{"formula": "OH-terminated α-cristobalite SiO₂(101) with 4.9 single Si-OH groups per nm²", "case": "band of the O-H stretch of hydrogen-bonded OH bonded to Si (2 modes per cell) at the reacting site before the step O-Hf(C5H5)(OH)2* + H2O → O-Hf(OH)3* + CpH (earlier: HfCp(NMe2)3 binds at O-H and loses NMe2 as HNMe2, then H2O replaces the grafted group's NMe2 with OH, releasing HNMe2 (twice)), 1.6 nm² cell", "xc": "PBEsol", "remark": "such values missed their lab check in r2SCAN+rVV10", "harmonic wavenumber (intensity-weighted mean) [cm-1]": 3080}
{"formula": "monoclinic HfO₂(001) surface after amination, with 3.8 bridging NH₂ per nm² and 3.8 bridging OH per nm²", "case": "band of the twist of NH2 bonded to two Hf (mixed with the wag of NH2 bonded to two Hf; 3 modes per cell) at the reacting site before the step N-H* + HfCl4 → N-HfCl3* + HCl, 1.1 nm² cell", "xc": "rev-vdW-DF2", "remark": "such values missed their lab check in r2SCAN+rVV10", "harmonic wavenumber (intensity-weighted mean) [cm-1]": 668}
{"formula": "zinc-blende InP", "sg": "F-43m", "case": "C on P's site next to P on In's site, charge -1, C3v symmetry, local vibrational mode: the highest of 6, mainly a stretch of P-C", "xc": "HSE06 at r2SCAN's lattice", "harmonic wavenumber (64-site cell, one k-point) [cm-1]": 804}
{"formula": "amorphous InGaZnO4 with 6.9 OH per nm²", "case": "band of the Mo-Cl stretch of Cl bonded to Mo (mixed with the In-O stretch of OH bonded to Ga and In; one mode per cell) at the reacting site before the step O-H* + O-MoO2Cl* → (O)2MoO2* + HCl (earlier: MoO2Cl2 binds at O-H and loses Cl as HCl), 1.2 nm² cell", "xc": "r2SCAN+rVV10", "remark": "such values missed their lab check in r2SCAN+rVV10; one small patch, and a learned potential made the glass; less sure, as it couples to atoms that were held", "harmonic wavenumber [cm-1]": 398, "harmonic wavenumber with D in place of H [cm-1]": 391}
{"formula": "hexagonal GaN", "case": "B_Ga–Beᵢ, charge 0, C1 but nearly Cs symmetry, local vibrational mode: the 12th highest of 13, in a phonon gap", "xc": "r2SCAN", "remark": "its lab check passed, but had no case like this", "harmonic wavenumber [cm-1]": 381, "harmonic wavenumber (¹⁰B in place of ¹¹B at the defect's B) [cm-1]": 382, "harmonic wavenumber (¹⁵N in place of ¹⁴N at an N 1.43 Å from the defect's B) [cm-1]": 376}
{"formula": "romarchite (SnO)", "case": "In_Sn–N_O, charge 0, Cs symmetry, local vibrational mode: the 2nd highest of 2", "xc": "HSE06 at r2SCAN's lattice", "remark": "its lab check passed, but had no case like this", "harmonic wavenumber [cm-1]": 589}
{"formula": "bare Mo(110)", "case": "band of the antisymmetric W-F stretch of F bonded to Mo and W (the higher in wavenumber of 2 such; one mode per cell) at the reacting site before the step WF4* → WF3* + F* (earlier: WF6 dissociates at its bond to F, then the fragment gives F to the face), 1.1 nm² cell", "xc": "PBEsol", "remark": "such values missed their lab check in r2SCAN+rVV10", "harmonic wavenumber [cm-1]": 517}
{"formula": "zinc-blende SiGe", "sg": "F-43m", "case": "interstitial O next to interstitial O, an ordered alloy, charge 0, Cs symmetry, local vibrational mode: the 2nd highest of 7, mainly a stretch of Si-O", "xc": "PBEsol at r2SCAN's lattice", "harmonic wavenumber (64-site cell, one k-point) [cm-1]": 884}
{"formula": "β-Si₃N₄(0001) (NH₂: 6.0 nm⁻², NH: 6.0 nm⁻²)", "case": "band of the wag of NH2 bonded to Hf and Si (mixed with the rock of NH2 bonded to Si; twist of NH2 bonded to Hf and Si; the higher in wavenumber of 2 such; one mode per cell) at the reacting site after the step N-HfCl(NH2)2* + NH3 → N-Hf(NH2)3* + HCl (earlier: HfCl4 binds at N-H and loses Cl as HCl, then NH3 replaces the grafted group's Cl with NH2, releasing HCl (twice)), 1.5 nm² cell", "xc": "r2SCAN+rVV10", "remark": "such values missed their lab check in r2SCAN+rVV10; the product may have lower forms", "harmonic wavenumber [cm-1]": 967}
{"formula": "bixbyite In₂O₃", "sg": "No. 206", "case": "C_O–Ga_In, charge +4, C1 symmetry, local vibrational mode: the 3rd highest of 3 found about its light atoms, mainly a stretch of Ga-C", "xc": "RPBE at r2SCAN's lattice", "remark": "its lab check passed, but had no case like this; the defect has a further local mode, which wasn't calculated", "harmonic wavenumber [cm-1]": 785}
{"formula": "wurtzite AlN", "sg": "No. 186", "case": "Ga_Al–Nᵢ, charge -3, C1 but nearly Cs symmetry, local vibrational mode: the only one found about its light atoms, mainly a stretch of Al-N", "xc": "PBEsol at r2SCAN's lattice", "harmonic wavenumber [cm-1]": 936}
{"formula": "C", "sg": "No. 227", "case": "Sn_C–Cᵢ, charge -2, Cs symmetry, local vibrational mode: the 2nd highest of 6 found about its light atoms", "xc": "RPBE at r2SCAN's lattice", "remark": "the defect has a further local mode, which wasn't calculated", "harmonic wavenumber [cm-1]": 1640}
{"formula": "bare α-Al₂O₃(0001) slab", "case": "band of the Al-O stretch of O bonded to three Al and Hf (mixed with the Hf-O stretch of O bonded to Al and Hf; symmetric Hf-O stretch of O bonded to three Al and Hf; one mode per cell) at the reacting site after the step HfCl3* → HfCl2* + Cl* (earlier: HfCl4 dissociates at its bond to Cl), 1.4 nm² cell", "xc": "rev-vdW-DF2", "remark": "such values missed their lab check in r2SCAN+rVV10; other bonds also changed, which the equation doesn't show; the product may have lower forms", "harmonic wavenumber [cm-1]": 734}
{"formula": "Ge(110) with adsorbed H covering the rest of the surface", "case": "band of the bend of GeH bonded to three Ge (4 modes per cell) beside the reacting site before the step BH3(g) → BH2* + H* (at two bonded surface atoms (bare Ge and bare Ge)), 1.4 nm² cell", "xc": "rev-vdW-DF2", "harmonic wavenumber (intensity-weighted mean) [cm-1]": 545}
{"formula": "4H-SiC", "case": "point defect Be_Si, 4H polytype, charge -2, C3v symmetry, local vibrational mode: the 2nd highest of 3, mostly of atoms other than the defect's Be, in a phonon gap", "xc": "RPBE at r2SCAN's lattice", "remark": "its lab check passed, but had no case like this", "harmonic wavenumber [cm-1]": 665}
{"formula": "p(2×2)-O on Ru(0001) at a quarter monolayer in hcp hollows", "case": "band of the symmetric C-H stretch of CH3 bonded to Ru (one mode per cell) at the reacting site after the step InMe3 → InMe2* + Me*, 1.0 nm² cell", "xc": "PBEsol", "remark": "such values missed their lab check in r2SCAN+rVV10; another conformer than in r2SCAN+rVV10; the product may have lower forms", "harmonic wavenumber [cm-1]": 2853}
{"formula": "cubic GaAs", "case": "N_As–Hᵢ, charge 0, C3v symmetry, local vibrational mode: the 3rd highest of 4, 2-fold degenerate", "xc": "PBEsol at r2SCAN's lattice", "harmonic wavenumber (64-site cell, one k-point) [cm-1]": 440}
{"formula": "hexagonal La₂O₃", "sg": "No. 164", "case": "Hf_La–N_O, charge 0, at a 4-fold site of O, C3v symmetry, local vibrational mode: the 2nd highest of 3, mainly a stretch of Hf-N", "xc": "HSE06 at r2SCAN's lattice", "remark": "its lab check passed, but had no case like this", "harmonic wavenumber [cm-1]": 599}
{"formula": "alpha-quartz GeO₂", "sg": "No. 152", "case": "point defect Si_Ge, charge 0, C2 symmetry, local vibrational mode: the 3rd highest of 10", "xc": "r2SCAN", "remark": "its lab check passed, but had no case like this; may lie within the host's longitudinal optical band", "harmonic wavenumber [cm-1]": 1018, "harmonic wavenumber (³⁰Si in place of ²⁸Si at the defect's Si) [cm-1]": 1011}
{"formula": "bare Ta(110)", "case": "band of the C-H stretch of CH bonded to two C and Ru (5 modes per cell) at the reacting site after the step RuCp2 → Ru(C5H5)* + C5H5*, 1.2 nm² cell", "xc": "rev-vdW-DF2", "remark": "such values missed their lab check in r2SCAN+rVV10; the product may have lower forms", "harmonic wavenumber (intensity-weighted mean) [cm-1]": 3149}
{"formula": "zinc-blende CdTe", "sg": "No. 216", "case": "Vac_Cd–Hᵢ, charge +1, Cs symmetry, local vibrational mode: the 3rd highest of 3 found about its light atoms, a bend or wag of H across its bond to Te", "xc": "r2SCAN", "harmonic wavenumber [cm-1]": 379, "harmonic wavenumber (64-site cell, one k-point) [cm-1]": 387, "harmonic wavenumber (D in place of the defect's H) [cm-1]": 272}
{"formula": "zircon (ZrSiO₄)", "case": "N_O–P_Si, charge 0, Cs symmetry, local vibrational mode: the 2nd highest of 2, in a phonon gap", "xc": "HSE06 at r2SCAN's lattice", "remark": "its lab check passed, but had no case like this; may lie within the host's longitudinal optical band", "harmonic wavenumber [cm-1]": 704}
{"formula": "Si(100)-(2×1):H with one H bonded to each Si of every dimer", "case": "band of the antisymmetric Si-O stretch of O bonded to C and Si (mixed with the O-C stretch of CH3 bonded to O; one mode per cell) at the reacting site after the step Si-H* + Si(nPr)(OMe)3 → Si-Si(nPr)(OMe)2* + MeOH, 1.2 nm² cell", "xc": "rev-vdW-DF2", "remark": "the product may have lower forms", "harmonic wavenumber [cm-1]": 783}
{"formula": "uncovered (110) face of tungsten", "case": "band of the bend of CH bonded to two C and Ru (mixed with the C-C stretch of CH bonded to two C and Ru; the 4th highest in wavenumber of 6 such; 2 modes per cell) at the reacting site after the step RuCp2 → Ru(C5H5)* + C5H5*, 1.1 nm² cell", "xc": "rev-vdW-DF2", "remark": "such values missed their lab check in r2SCAN+rVV10; the product may have lower forms", "harmonic wavenumber (intensity-weighted mean) [cm-1]": 994}
{"formula": "bare MgO(100)", "case": "band of the symmetric N-C stretch of CH3 bonded to N (one mode per cell) at the reacting site after the step SiMe3(NMe2) → SiMe3* + NMe2*, 1.4 nm² cell", "xc": "rev-vdW-DF2", "remark": "such values missed their lab check in r2SCAN+rVV10; the product may have lower forms", "harmonic wavenumber [cm-1]": 934}
{"formula": "uncovered (111) face of iridium", "case": "band of the bend of CH bonded to two C and Ir (mixed with the C-C stretch of CH bonded to two C and Ir; the 4th highest in wavenumber of 5 such; 4 modes per cell) at the reacting site before the step C5H5* + H* → CpH (earlier: CpH dissociates at a bond to H), 1.0 nm² cell", "xc": "PBEsol", "remark": "such values missed their lab check in r2SCAN+rVV10", "harmonic wavenumber (intensity-weighted mean) [cm-1]": 918}